Simulation summary

HfTi2Pd4Sb4 (I-42m), (001) surface, ending in half a plane of Pd over Sb, from the bulk band edges by r2SCAN meta-GGA → conduction band minimum below the vacuum level 3.71 eV
(001)-oriented AgInP2O7 surface (P21/c), a half-occupied layer of O termination above a half-occupied layer of O, P, P, O, O, a half-occupied layer of O, a half-occupied layer of O, O, Ag, 2 In, Ag, O, 2 O, 2 O, O, O, P, P, P, P, O, O, 2 O, 2 O and O, from the bulk band edges by r2SCAN meta-GGA → conduction band minimum below the vacuum level 6.94 eV
AuP10 (gold phosphide) (P-1), (011) facet, P termination above 3 P, from the bulk band edges by r2SCAN+rVV10 → conduction band minimum below the vacuum level 4.00 eV
MgSnAsP (Cc), (001) surface, ending in half a plane of AsP over MgSn, from the bulk band edges by r2SCAN+rVV10 → conduction band minimum below the vacuum level 4.12 eV
CaTi4(PO4)6 (R-3), (10-14) surface, ending in O over Ti2O3, O and PO, from the bulk band edges by HSE06 hybrid DFT → conduction band minimum below the vacuum level 4.06 eV
(010)-oriented BaSc4Si5O17 surface (P21/m), a half-occupied layer of O termination above ScO, from the bulk band edges by HSE06 hybrid DFT → conduction band minimum below the vacuum level 2.30 eV
(010)-oriented SrMn(SeO3)2 surface (P21/c), O termination above a half-occupied layer of Se, O and SrO, from the bulk band edges by HSE06 hybrid DFT → conduction band minimum below the vacuum level 2.41 eV
Ba3P2 (I-42d), (001) surface, ending in 2 Ba over 2 P, from the bulk band edges by HSE06 hybrid DFT → conduction band minimum below the vacuum level 2.30 eV
GdZnAsO (P4/nmm), (101) surface, ending in As over ZnO, from the bulk band edges by HSE06 hybrid DFT → conduction band minimum below the vacuum level 3.26 eV
Ba5Ru2O10 (barium ruthenium oxide) (P63/mmc), (0001) facet, a half-occupied layer of O termination above Ba, from the bulk band edges by HSE06 hybrid DFT → conduction band minimum below the vacuum level 1.13 eV
(112)-oriented Ba4P2O surface (I4/mmm), a half-occupied layer of Ba termination above Ba, from the bulk band edges by HSE06 hybrid DFT → conduction band minimum below the vacuum level 1.15 eV
cadmoindite (CdIn2S4), (110) facet, a half-occupied layer of S termination above a half-occupied layer of In, a half-occupied layer of S and CdInS2, from the bulk band edges by HSE06 hybrid DFT → conduction band minimum below the vacuum level 5.01 eV